DFT results

crystal & symmetry & functional & modulus of rigidity (G) [GPa] & Young's modulus E [GPa] & transverse contraction ratio & calculated density [g/cc] & modulus of hydrostatic compression [GPa] & Ranganathan–Ostoja-Starzewski anisotropy index \\
\hline
La$_6$MnSn$_2$S$_{14}$ & P3, #143 & DFT (r2SCAN) & 28.1 & 72.8 & 0.29 & 4.65 & 58.7 & 0.73 \\
Rb2As3 & Fmmm & r2SCAN+rVV10 & 7.9 & 20.3 & 0.29 & 3.81 & 15.7 & 0.87 \\